DFT results

Crystal	Symmetry	Case	Functional	Remark	Mean distance to the nearest neighbour [Å]	Distance between the film's outermost nuclei [Å]	Shortest distance between two atoms [Å]
monoclinic Fe2SbAsS2	Pc	(0 1 0) facet, t_film = 11.6 Å	PBE	doubtful	2.260	10.60	2.110